Calculated properties

adsorbate-free Mo(110), band of the antisymmetric Mo-N stretch of N bonded to C and three Mo (the lower in wavenumber of 2 such; one mode per cell) at the reacting site after the step NMe2* → NMe* + CH3* (earlier: NMe2 is adsorbed alone), supercell cross-section 1.1 nm² by r²SCAN+rVV10 (remark: such values missed their lab check in r2SCAN+rVV10; the product may have lower forms) → ω_harm 346 cm⁻¹, harmonic wavenumber ν̃ of the deuterated analogue (D instead of H) 336 cm⁻¹
amorphous InGaZnO_x (In/Ga/Zn molar ratio 1/3/2), Ga atom (with a share of the trapped electrons; neighbours O at 1.88, 1.95 and 1.98 Å; nearest metal Ga at 2.52 Å; 1.64 Å from the defect) at an O vacancy holding one H (charge -1; as H on metal; the missing O was bonded to 2 Ga and 1 Zn; nearest metals Ga at 1.5 Å, Ga at 1.6 Å, Zn at 2.0 Å, Ga at 3.5 Å and Zn at 3.5 Å) by LAK ΔSCF on r²SCAN geometries (remark: not checked against measurements; a learned potential made the glass; metals trap two of the electrons, and in HSE06 such forms are almost never as stable as charge +1; without the cell's charged background, about 0.2 eV higher per unit of positive charge) → EB(Ga 2p) − ⟨EB(Ga 2p, defect-free film)⟩ -0.32 eV
O vacancy with added N near the interface of nitrided SiO2 on the polar faces of 4H-SiC, interface 1, 4H-SiC(0001) (Si face) against nitrided a-SiO2, site 0.9 Å into the SiO2 by TASK (remark: one site in one model; shallow levels aren't counted) → favored charge state with the Fermi energy at the 4H-SiC VBM 0.00 e, equilibrium defect charge with EF aligned to the bottom of the conduction band of 4H-SiC -1 e
InGaZnO4 (indium gallium zinc oxide), primary O recoil, layered, Ga/Zn-ordered structure, axes b < a < c, bonded to 3 In and 1 Zn, 182-atom cell at 0 K, kicked along [-0.12 -1 0.98], 48° from pointing at a bonded neighbour, on a line that passes 0.6 Å from the Ga atom 4.5 Å ahead, one trajectory after a recoil of 15.7 eV by r²SCAN molecular dynamics (remark: may be off, as a trajectory didn't conserve energy well) → minimum In–In distance reached in the cell 3.06 Å, shortest In-O interatomic distance in the supercell during the trajectory 1.69 Å, shortest In-Zn interatomic distance in the supercell during the trajectory 3.32 Å, minimum O–O distance reached in the cell 1.78 Å, shortest O-Zn interatomic distance in the supercell during the trajectory 1.74 Å, minimum Zn–Zn distance reached in the cell 3.00 Å
surface step Ni(CH2CHCH2)2(ads) → Ni(CH2CHCH2)(ads) + CH2CHCH2(ads) on Al/Ni-terminated NiAl(110) with a preadsorbed H coverage of 10.7 nm⁻², cell cross-section 0.94 nm^2 by harmonic transition-state theory on optB88-vdW//rev-vdW-DF2 (remark: the same calculation in rev-vdW-DF2 missed its lab check on clean surfaces' barriers; the layer rearranges into a higher form than its reference, and a lower one may exist; may be too fast, as any rise to the separated fragments isn't counted) → log10(k1/s⁻¹), forward step, T = 200 °C 12.8, log10(k1/s⁻¹), forward step, T = 300 °C 12.8, log10(k1/s⁻¹), forward step, T = 400 °C 12.9, log10 of the probability of reaction per impinging gas molecule at 300 °C, provided the layer does not block it 0.0
H/Si(110) (H-capped everywhere but the reacting site), band of the Si-Cl stretch of Cl bonded to Si (mixed with the motion of the slab's own bonds; one mode per cell) at the reacting site after the step BCl3(g) → BCl2* + Cl* (at two bonded surface atoms (bare Si and bare Si)), supercell cross-section 1.3 nm² by r²SCAN+rVV10 (remark: not checked against measurements; the product may have lower forms) → IR intensity per cell with the field normal to the surface 8.0 km/mol
InP (indium monophosphide), oxygen incorporated on the phosphorus sublattice complexed with oxygen incorporated on the phosphorus sublattice, charge +2, C2v symmetry, local vibrational mode: the 4th highest of 6, shared by the defect's O and O by r2SCAN (remark: the structure may be metastable in r2SCAN) → harmonic vibrational wavenumber 381 cm⁻¹, harmonic mode frequency ω (¹⁸O/¹⁸O defect instead of ¹⁶O/¹⁶O) 361 cm⁻¹
GaN (gallium mononitride), technetium incorporated on the gallium sublattice, +1 charge state, S = 1/2, symmetry close to Cs by r²SCAN on HSE06 geometries → net unpaired spin on all gallium atoms combined 0.07 electrons, net unpaired spin on all nitrogen atoms combined 0.17 electrons, net unpaired spin on all technetium atoms combined 0.76 electrons
InAl3P4 [P-43m], interstitial C, an ordered alloy by DD-RSH-CAM (remark: a lower state may be missing; this method missed its lab check on levels) → zero-phonon line for hole capture in charge state 0 1.47 eV, relaxation energy for hole capture in charge state 0 0.19 eV, average phonon energy for hole capture in charge state 0 48 meV, lower bound on the HR factor for hole capture at charge 0 3.9, ΔEb (classical, nonradiative hole capture, q = 0) 2.23 eV, free-to-bound emission peak (radiative hole capture, initial q = 0) 1.29 eV
H-decorated V_O near the interface of HfO2/SiO2/Si(001), model 2, depth 0.8 Å into a-SiO2 above interface 1, the upper Si(001) face by HSE06 (remark: one site in one model; a metastable level; the passivant doesn't stay bonded at the defect; includes a wider rearrangement of the stack; its depth differs with its charge; this method missed its lab check) → defect level (0/-1) above EV of silicon 0.32 eV
surface reaction CH3OH* → CH3* + OH* on Ru(0001) precovered with 1.9 (Cp)/nm², cell cross-section 1.59 nm^2 by optB88-vdW//rev-vdW-DF2 (remark: the same calculation in rev-vdW-DF2 missed its lab check on clean surfaces' barriers; the clean surface's cell may differ in width) → coverage-induced shift of the transition-state energy from its clean-surface value, both relative to the gas phase 0.08 eV
gaseous Sc(N(CH3)2)2(C2H5) by ωB97X-D3(BJ) → magnitude of the dipole moment 0.52 D
the gas-phase protolysis SiF4 + (CH3)2NNH2 → SiF3NHN(CH3)2 + HF by PBE0-D3(BJ)//ωB97X-D3(BJ) (remark: the same calculation in ωB97M-V missed its lab check on activation energies) → 298 K activation enthalpy for the singlet channel measured from the separated-reactant asymptote 92.2 kJ mol⁻¹
β-Si3N4(0001) with 6.0 NH2 and 6.0 NH per nm², Ta atom (in a molecule with no bond to the surface; bonded to 4 N) of intact adsorbed Ta(NtBu)(NEt2)3, coverage 0.67 per nm² by r²SCAN+rVV10 → smallest bonded Ta–N distance 1.79 Å, longest Ta–N bond 2.02 Å, height along the surface normal, measured from the adsorbate-free slab's topmost heavy atom 4.2 Å
HF adsorbed on Al-terminated RuAl(100) precovered with 14.9 F per nm², 1.07 nm² cell by rev-vdW-DF2 (remark: this method missed its lab check on clean surfaces; the surface itself rearranges) → E_ads (negative if bound) -0.32 eV
N on O's site with added H near the interface of amorphous Al2O3 on amorphous InGaZnO4, 6.6 Å into the amorphous InGaZnO4 from interface 2 by HSE06 (remark: one site in one model; the passivant doesn't stay bonded at the defect) → net spin polarization N↑ − N↓ in charge state +3 1 Bohr magnetons, largest atomic Hirshfeld spin population, on N, charge state +3 0.57 Bohr magnetons
gas-phase reaction Mo(MeCp)(CO)(NO) + SiF(OH)(OSiH3)2 → MoH(OSiF(OSiH3)2)(MeCp)(CO)(NO), second reactant: a molecular model of a silanol beside a fluoride; surface modeled: silica by PBE0-D3(BJ)//ωB97X-D3(BJ) (remark: not checked against measurements) → 298 K activation enthalpy for the singlet channel measured from the separated-reactant asymptote -42.3 kJ mol⁻¹
reaction Rh(EtCp)(chd)* → Rh(EtCp)* + chd* on Rh(211) precovered with 7.9 O per nm², 1.78 nm² cell, chd: 1,3-cyclohexadiene by harmonic transition-state theory on optB88-vdW//rev-vdW-DF2 (remark: the same calculation in rev-vdW-DF2 missed its lab check on clean surfaces' barriers; the layer rearranges into a higher form than its reference, and a lower one may exist; an adsorbate's ring lies on the surface, and has nearly left its metal; may be too fast, as any rise to the separated fragments isn't counted) → log10(k1/s⁻¹), forward step, T = 200 °C 12.7, log10(k1/s⁻¹), forward step, T = 300 °C 12.8, log10(k1/s⁻¹), forward step, T = 400 °C 12.9
amorphous InGaZnO_x (In/Ga/Zn molar ratio 10/1/1), Ga atom (neighbours O at 1.80, 1.83 and 1.86 Å; H at 1.59 Å; nearest metal Ga at 3.03 Å; 1.59 Å from the defect) at an O vacancy holding two H (charge 0; as two H on metals; the missing O was bonded to 2 Ga and 1 Zn; nearest metals Ga at 1.6 Å, Ga at 2.1 Å, Zn at 2.1 Å, Ga at 3.2 Å and In at 3.5 Å) by LAK ΔSCF on r²SCAN geometries (remark: not checked against measurements; a learned potential made the glass; includes a lasting rearrangement of the glass) → EB(Ga 2p) − ⟨EB(Ga 2p, defect-free film)⟩ -0.21 eV
bixbyite In2O3 [Ia-3], interstitial Na, charge +1, no free-carrier scattering, 1e20 defects/cm³, 300 K, relaxation-time approximation by PBEsol (partly with r²SCAN force constants) + T-matrix and Boltzmann transport (remark: the same calculation in r2SCAN missed its lab check on dopants that give free carriers; the defect's scattering is probably a little low) → upper cutoff frequency for 50% of the cumulative phonon thermal conductivity 1.4 THz, phonon mean free path Λ corresponding to a normalized cumulative thermal conductivity of 50% 130 nm
TiN(001)/monoclinic HfO2(010)/TiN(001) capacitor with excess oxygen (7.5 atoms/nm²), Ti atom (bonded to 5 N at 2.00 to 2.17 Å; 2.2 Å from the defect's centre; 4.5 Å into the electrode from the electrode's outer plane) at an N vacancy (4.4 Å into the electrode from the electrode's outer plane) in a stack by r²SCAN ΔSCF (remark: atoms' shifts narrowly missed their lab check; one small model of the interface) → Ti 2p3/2 CEBE (zero at EF, scale calibrated to one measured line) 455.07 eV, Ti 2p binding energy shift with respect to the average peak position within the electrode without the defect -0.08 eV
aqueous cleavage of the Si-O bond of SiF3-OAl(OH)3⁻ (a cluster model of a silicate of Al) by water, in neat water with 3 additional explicit waters, associative route by LC-ωPBE-D3(BJ)/SMD//B3LYP-D4 (remark: this method missed its lab check; the change with temperature is unreliable; the metal has fewer neighbors than in many solids, so may react far more easily than its film; the metal may hold too few waters; forms with a further bridge, which can be much lower, were left out) → log10 of the Eyring rate constant per bond (s⁻¹) in pure water at 80 °C 3.8, log10 of the Eyring rate constant per bond (s⁻¹) in pure water at 160 °C 3.5
Si0.5Ge0.5(001)/SiO2 interface with Si0.5Ge0.5 pseudomorphically strained to Si, Si dangling bond (backed by two Si and one Ge, a centre of the Pb family) near the interface, 0.9 Å into the Si0.5Ge0.5 from interface 1, total charge -1, reaction: Si-H + H in a bond of the channel → bare Si + H2 by r²SCAN + harmonic transition-state theory (remark: one path at one site in one model; the bonds that change differ from those named; only H's modes are counted; no tunnelling; the same calculation in HSE06 missed its lab check) → kH/kD for the forward reaction at 125 °C 2.8, kH/kD for the forward reaction at 400 °C 2.0
gaseous Ir(O)H2, name: dihydridooxoiridium by binary-encounter-Bethe (BEB) theory on G0W0 levels//ωB97X-D3(BJ) (remark: not checked against measurements) → ⟨σ_ion v⟩ for Maxwellian electrons at kT_e = 2 eV 2.5e-16 m³/s, ⟨σ_ion v⟩ for Maxwellian electrons at kT_e = 3 eV 2e-15 m³/s, ⟨σ_ion v⟩ for Maxwellian electrons at kT_e = 5 eV 1.2e-14 m³/s, ⟨σ_ion v⟩ for Maxwellian electrons at kT_e = 10 eV 6.2e-14 m³/s
Ni2Si (dinickel silicide) [Pnma, No. 62], lithium at an interstitial site by PBEsol on r²SCAN geometries (remark: not checked against measurements) → E_sol(Li) vs. bulk Li 2.79 eV
wurtzite AlN [P63mc], Ca on Al's site next to interstitial H, net spin 0 μB at charge 0 and 1 μB at charge -1, in a metastable form at charge -1 by HISS (remark: one charge is never the lowest (negative U); such values missed their lab check) → lattice relaxation energy in charge state 0, starting from the relaxed structure of charge state -1 3.87 eV
8-formula-unit perovskite BaTiO3 cell containing 1 Al in place of Ti and 1 H on interstitial sites, most stable configuration found, fully relaxed, P1 symmetry, pseudocubic a ≤ b ≤ c, clamped single-domain values at 0 K by LDA (remark: the same calculation in r2SCAN+rVV10 missed its lab check; the cell is polar, so this may be a frozen ferroelectric's response) → min. principal dielectric constant (static) 48.8, intermediate principal static relative permittivity 87.0, maximum static dielectric eigenvalue ε_max 162
Si dangling bond (backed by three N) with added Cl near the interface of SiO2 on Si3N4 (model 2), at a depth of 2.3 Å in amorphous Si3N4 from interface 1 by r2SCAN (remark: one site in one model; the site was built around H, so may be tight; a lower structure may be missing; not checked against measurements) → passivation energy with respect to molecular Cl2 for EF at midgap of amorphous Si3N4 (exothermic < 0) -3.06 eV, defect passivation energy using HCl precursor, 1/2 H2 released, mid-gap Fermi level of amorphous Si3N4 (negative = energy released) -2.09 eV
interstitial Ag atom in amorphous hydrogenated silicon carbonitride, a-SiCN:H, containing 21 at.% H, in the 0 charge state, mean over the most stable site of each cell by r²SCAN+rVV10 on r²SCAN geometries (remark: not checked against measurements; the glass is a bond-switching model; charge or spin leaves the guest in some cells; the guest binds to a flaw of the glass in some cells; the glass settled further in some cells) → incorporation energy with respect to bulk Ag 1.31 eV, solution energy relative to a free Ag atom -1.86 eV
initially bare W(110), after adding 14.2 F per nm², one impact of a neutral 15 eV Ar atom, incident along the normal, aimed at a point 0.1 Å from the highest atom, which is F, on a line that passes 0.08 Å from F 1.6 Å above the top and 1.37 Å from W at the top, slab at 0 K by r²SCAN molecular dynamics (remark: one trajectory, not a mean) → final kinetic energy Ek of the atoms left behind after a 158 fs simulation 4.24 eV, potential energy change at the end of the simulation (158 fs) 6.87 eV, dissipated energy E_diss from damping that mimics the surrounding solid (end of run, 158 fs) 0.70 eV
amorphous In-Ga oxide (In:Ga = 1:1), O atom (neighbours In at 2.04 Å (which has 5 O), In at 2.06 Å (6 O), In at 2.10 Å (5 O); 2.69 Å from the defect) at an O vacancy (charge 0; the missing O was bonded to 3 In and 1 Ga; nearest metals In at 1.7 Å, Ga at 1.8 Å, In at 2.2 Å, In at 2.6 Å and Ga at 3.0 Å) by LAK ΔSCF on r²SCAN geometries (remark: not checked against measurements; a learned potential made the glass) → EB(O 1s) − ⟨EB(O 1s, defect-free film)⟩ -0.63 eV
amorphous HfO2/monolayer MoS2 stack, Mo atom (bonded to 5 S at 2.37 to 2.40 Å; 2.3 Å from the defect's centre; 3.0 Å into the monolayer MoS2 from the other interface) at an S vacancy (charge -2; spin moment 2 μB; 1.5 Å into the monolayer MoS2 from the interface) in a stack by PBEsol ΔSCF on HSE06+D3(BJ) geometries (remark: atoms' shifts narrowly missed their lab check; one small model of the interface; the mean of any spin-split line) → ΔEB(Mo 3d) relative to the mean defect-free monolayer MoS2 line -1.30 eV